Simulation summary

## (213̄4) twin in TaN (WC prototype)
r2SCAN results
remark: a lower structure may exist
shortest N-N distance: 2.67 Å
shortest N-Ta distance: 2.01 Å
shortest Ta-Ta distance: 2.57 Å

## Σ3 (441)/(225)[1-10] asymmetric tilt grain boundary in rock-salt TiN
r2SCAN results
shortest N-N distance: 2.57 Å
shortest N-Ti distance: 1.96 Å
shortest Ti-Ti distance: 2.88 Å